Task: estimate the r2SCAN ΔSCF on r2SCAN+rVV10 geometries result for a surface W atom (bonded to O and 10 W, and to N of the adsorbate; 1.0 Å below the adsorbate-free surface's top heavy atom) beside the adsorbed product of the step SiMe3(NMe2) → SiMe3* + NMe2* on W(110)-(2×1)-O (θ = 1/2, 3-fold hollow sites) (coverage = 0.88/nm2) (remark: its lab check passed, but had no case like this; the product may have lower forms).
Answer: W 4f7/2 binding energy (referenced to the Fermi level, calibrated to one measured line) 31.67 eV, ΔBE(W 4f7/2) vs. the substrate peak 0.28 eV, initial-state term of ΔE_B(W 4f7/2) relative to the substrate line 0.37 eV and final-state component of the W 4f7/2 CLS (referenced to the substrate line) -0.09 eV